Computed values

Task: estimate the r2SCAN result for F trapped at a vacancy in Ta in Im-3m (F next to 5 Ta, including the vacancy's formation, F taken from HF with release of H2) (remark: not checked against measurements).
Answer: heat of solution without zero-point correction 2.16 eV and solution energy E_sol including zero-point energy 2.09 eV

Q: What does PBEsol on r2SCAN geometries give for Al on N's site in WN in Pm-3m (remark: not checked against measurements)?
A: The heat of solution of aluminum (references: bulk Al, N₂) is 1.34 eV.

Q: What does PBEsol on r2SCAN geometries give for aluminum substituting for carbon in Ti₂CN in I4₁/amd (atomically ordered alloy) (remark: not checked against measurements)?
A: The dissolution energy of Al with bulk Al and diamond as reference states is 6.02 eV.

Task: estimate the RPBE on r2SCAN geometries result for the cobalt interstitial in WC in P-6m2 (remark: not checked against measurements).
Answer: impurity formation energy of Co with μ_Co = E_bulk(Co) 5.56 eV

Task: estimate the r2SCAN on r2SCAN+rVV10 geometries result for one HF molecule in amorphous phase of Si₄O₅N₂ (min.-energy site, 1 cell, d(center–nearest atom) = 2.69 Å in pristine glass, min. contact d(H···N) = 1.73 Å) (remark: not checked against measurements; a learned potential made the glass; for the intact gas, which may also react with the glass).
Answer: E(host + dissolved gas) − E(host) − E(free gas) -0.44 eV

Q: What does r2SCAN give for Ni on Ti's site in TiB2 in P6/mmm (remark: not checked against measurements; may not be converged with the cell's size)?
A: The solution energy of Ni relative to bulk Ni and bulk Ti is 4.73 eV.

Q: What does r2SCAN+rVV10 on r2SCAN geometries give for a single Al impurity in hydrogenated a-SiC with 42% H (charge +3, Fermi level at the gap centre, ⟨lowest-energy site⟩ averaged over the simulation cells) (remark: not checked against measurements; the glass is a bond-switching model)?
A: The solution energy with bulk aluminum as the reference state is 5.37 eV and the solution energy relative to a free aluminum atom is 1.63 eV.

Task: estimate the r2SCAN on r2SCAN+rVV10 geometries result for one Kr atom in B- and P-doped silica glass with B:P:Si = 3:2:14 (simulated as Si₂₈B₆P₄O₇₅) (min.-energy site, 1 cell, d(center–nearest atom) = 3.02 Å in pristine glass, min. contact d(Kr···O) = 3.15 Å) (remark: not checked against measurements; the glass is a bond-switching model).
Answer: E(host + dissolved gas) − E(host) − E(free gas) 0.05 eV